First-principles data

nickel gallium silicide Ni2GaSi in P63/mmc, no. 194 by MACE-MPA-0 (machine-learned potential) → heat of formation -0.35 eV/atom
In5N3P2 in R-3m, no. 166 by r2SCAN meta-GGA → heat of formation 0.17 eV/atom
scandium indium aluminum nitride Sc2InAlN4 in R3m, no. 160 by PET-OMat-S (machine-learned potential) → heat of formation -1.15 eV/atom
Al-Ni-In compound Al2Ni3In in R-3m, no. 166 by DFT-LDA → heat of formation -0.15 eV/atom